First-principles data

Compound & Case & Method & Remark & Shift in Hf 4f7/2 binding energy from that of Hf with 4 N nearest neighbours in Hf(NEtMe)4 vapour [eV] \\
\hline
α-cristobalite SiO2(101) with 4.9 single silanols per nm² & Hf atom (in C9H23HfN3; bonded to 3 N, and to 2 O of the surface) of the adsorbed product of the step O-Hf(NEtMe)3* + H → O-Hf(NEtMe)2(NMeCHMe)* + H2 (earlier: Hf(NEtMe)4 binds at O-H and loses NEtMe as HNEtMe), coverage 0.61 per nm² & PBEsol ΔSCF on r²SCAN+rVV10 geometries & not checked against measurements; the product may have lower forms; less sure for a transition metal in a compound & 0.48 \\